Simulation summary

1. Bi4CaS7 [Cm]: r2SCAN and r2SCAN+rVV10 ion-clamped dielectric constant 10.1, refractive index n 3.18, linear birefringence 0.458, optical reflectivity at photon energies below Eg 0.272, electronic polarizability 55.2 Å³ per formula unit, highest infrared-active longitudinal optical mode frequency 312 cm^-1
2. InSbS [Cm], T = 600 K: r2SCAN+rVV10 lattice thermal conductivity along the a axis 1.6 W m-1 K-1, lattice thermal conductivity κl in the b direction 3.1 W m-1 K-1, lattice thermal conductivity along the c axis 0.96 W m-1 K-1
3. Cs2LiLaB2O6 [Pbcm], T = 300 K: DFT (r2SCAN) single-grain lattice thermal conductivity κl (a axis, 100 nm grain) 0.67 W m-1 K-1, lattice contribution to the thermal conductivity along b within one grain of size 100 nm 0.77 W m-1 K-1, κL along c in a single 100 nm grain 1.0 W m-1 K-1
4. K3Rh(C2O4)2Cl2·4H2O [C2/m], hole carriers: HSE06 + SOC (remark: The holes are so heavy that they may hop rather than move in bands, which the calculation assumes) S at carrier concentration 1e+18 cm⁻³ and T = 600 K 771 μV/K, S at carrier concentration 1e+19 cm⁻³ and T = 600 K 572 μV/K, S at carrier concentration 1e+20 cm⁻³ and T = 600 K 374 μV/K, S at carrier concentration 1e+21 cm⁻³ and T = 600 K 176 μV/K